First-principles data

[r2SCAN] BaTi5O11 (space group No. 14): b-axis hole mass mh,b = 2.1 m0, hole mass 6° off the c-axis = 3.8 m0, hole effective mass mh* at 6° from the (100) normal = 5.4 m0